Computed values

r²SCAN+rVV10 gives EtOH adsorbed on hydroxylated monoclinic ZrO2(-111), with 4.5 bridging OH per nm² (not dissociated, surface concentration 0.75E14 cm-2) (remark: a bond of the surface opens) a shortest bond from adsorbate O to surface Zr of 2.23 Å, a shortest hydrogen bond (O-H···O, from the adsorbate's H to the acceptor) of 1.47 Å, a largest change in O-H bond length on adsorption of 0.090 Å and a largest change in C-O bond length on adsorption of 0.010 Å.